DFT results

When TiAgCuSn (F-43m) is calculated with PBEsol, the formation energy from the elements is 0.01 eV atom⁻¹. We ran PET-MAD-S 1.6 (machine-learned potential) on V2TaWGe8 (P-1) and found that its formation energy from the elements is -0.01 eV atom⁻¹. When Sc2SnSe5 (P-1) is calculated with TM (remark: doubtful: it includes the strain energy of another functional's geometry), the formation energy from the elements is -1.10 eV atom⁻¹. We ran PBEsol on Cu2HfS3 (C2/m) and found that its formation energy from the elements is -0.91 eV atom⁻¹. When SnSi3 (Pmmn) is calculated with r2SCAN+rVV10, the formation energy from the elements is 0.10 eV atom⁻¹. When LaCo (R-3m) is calculated with optB88-vdW, the formation energy from the elements is -0.13 eV atom⁻¹. When WRuAg2 (Ama2) is calculated with AM05 (remark: doubtful: it includes the strain energy of another functional's geometry), the formation energy from the elements is 0.54 eV atom⁻¹. We ran LAK on VSiC2 (Pmn2_1) (remark: doubtful: it includes the strain energy of another functional's geometry) and found that its formation energy from the elements is 0.04 eV atom⁻¹. When Cd2SnSiAsSb3 (P1) is calculated with PET-OMat-S (machine-learned potential), the formation energy from the elements is 0.00 eV atom⁻¹. We ran SCAN+rVV10 on BaCaZnCd (F-43m) (remark: doubtful: it includes the strain energy of another functional's geometry) and found that its formation energy from the elements is -0.26 eV atom⁻¹. When KRbMg2Bi2 (P4mm) is calculated with PBEsol, the formation energy from the elements is -0.50 eV atom⁻¹. When Mg2ZrCu (I4/mmm) is calculated with r2SCAN+SOC, the formation energy from the elements is -0.08 eV atom⁻¹. We ran TM on K3VSe4 (I-43m) and found that its formation energy from the elements is -1.05 eV atom⁻¹. When SrAg2GeS4 (I222) is calculated with PET-OMat-S (machine-learned potential), the formation energy from the elements is -0.75 eV atom⁻¹. We ran r2SCAN+D3(BJ)-ATM on Cu2SnSSe2 (Cmc2_1) (remark: doubtful: it includes the strain energy of another functional's geometry) and found that its formation energy from the elements is -0.36 eV atom⁻¹. We ran r2SCAN on LaScGa4 (P6/mmm) and found that its formation energy from the elements is -0.68 eV atom⁻¹.